InSb(P2O7)2 [Pna21] by r2SCAN → minimum P–O interatomic distance 1.48 Å, minimum Sb–O interatomic distance 1.94 Å, minimum In–O interatomic distance 2.09 Å
TiTe2 [P63mc] by r2SCAN+rVV10 → minimum Ti–Te interatomic distance 2.76 Å
2H-tungsten(IV) sulfide by r2SCAN+rVV10 → minimum W–S interatomic distance 2.41 Å
Te4O9 [R-3] by r2SCAN+rVV10 → minimum Te–O interatomic distance 1.90 Å
pyrite-type GeN2 by r2SCAN → closest N–N contact distance 1.45 Å, minimum Ge–N interatomic distance 2.01 Å
Bi3InTe6 [R3m] by r2SCAN+rVV10 → minimum In–Te interatomic distance 2.90 Å, minimum Bi–Te interatomic distance 3.05 Å
nickel monoxide [Fm-3m] by r2SCAN+U → minimum Ni–O interatomic distance 2.09 Å
Hf2Fe12P7 [P-6] by r2SCAN → minimum Fe–P interatomic distance 2.16 Å, minimum Hf–P interatomic distance 2.74 Å
C10H8CoN6O4S2 [P-1] by r2SCAN+rVV10 → minimum C–H interatomic distance 1.08 Å, minimum C–N interatomic distance 1.18 Å, minimum O–N interatomic distance 1.30 Å, minimum C–S interatomic distance 1.61 Å, minimum Co–N interatomic distance 2.00 Å
roubaultite (Cu2U3O8(CO3)2(OH)2·4H2O) by r2SCAN+rVV10 → minimum H–O interatomic distance 0.97 Å, minimum C–O interatomic distance 1.27 Å, minimum U–O interatomic distance 1.80 Å, minimum Cu–O interatomic distance 1.93 Å
SrLaMnSnO6 [P1] by r2SCAN+U → minimum Mn–O interatomic distance 1.93 Å, minimum Sn–O interatomic distance 2.02 Å, minimum La–O interatomic distance 2.42 Å, minimum Sr–O interatomic distance 2.50 Å
TiFeAs [P-62m] by r2SCAN → minimum Fe–As interatomic distance 2.40 Å, minimum Ti–As interatomic distance 2.62 Å